HISS predicts that an unsaturated bond on a Ge atom bonded to three other Ge atoms, close to the interface of GeO2 on Ge(001) (0.9 Å into the Ge from interface 1, total charge -1, reaction: Ge-H + H in a bond of the channel → bare Ge + H2) (remark: one path at one site in one model; the bonds that change differ from those named; not checked against measurements) has an energy of the initial state relative to the neutral dangling bond alone, H2 in the gas and an electron at the conduction edge of Ge of 0.52 eV, an energy of the transition state relative to the neutral dangling bond alone, H2 in the gas and an electron at the conduction edge of Ge of 1.19 eV and an energy of the final state relative to the neutral dangling bond alone, H2 in the gas and an electron at the conduction edge of Ge of -0.56 eV.